DFT results

Task: estimate the r²SCAN result for Pt_Si–H complex near the SiO₂/Si(001) interface (model 3) (Si side of interface 1, d = 3.4 Å) (remark: one site in one model; not checked against measurements).
Answer: Eb (positive if bound) vs. H_i at a depth of 8.3 Å in Si, at EF = Ev(Si) 1.08 eV, BE vs. interstitial H at depth 8.3 Å in Si (EF at Si midgap, positive = bound) 1.51 eV and binding energy relative to interstitial H at a depth of 8.3 Å in the Si (positive if bound) with the Fermi level at the Si conduction band minimum 1.69 eV